Calculated properties

O16PbSn7 in Fmmm, #69, wavelength: 355, thickness: 2000, diameter: 50, bias: 3, gap: HSE06, bands: semilocal, shift: 0.2
functional: HSE06, with r2SCAN's spin-orbit correction and a shift set by hand
remark: with an input set by hand
theoretical absorber energy bandgap (Eg) in the photodiode: 2.63 eV

AsSbSe3 in P2_1/c, #14, wavelength: 430, thickness: 500, diameter: 20, bias: 1.2, gap: HSE06, bands: semilocal
functional: HSE06, with r2SCAN's spin-orbit correction
theoretical absorber energy bandgap (Eg) in the photodiode: 1.67 eV

MgN4Ta2 in Cmcm, #63
functional: HSE06, with r2SCAN's spin-orbit correction
theoretical absorber energy bandgap (Eg) in the photodiode: 1.32 eV

Ba3O4Sr in I4/mmm, #139, wavelength: 248, thickness: 2000, diameter: 80, bias: 5, gap: HSE06, bands: semilocal
functional: HSE06, with r2SCAN's spin-orbit correction
theoretical absorber energy bandgap (Eg) in the photodiode: 3.41 eV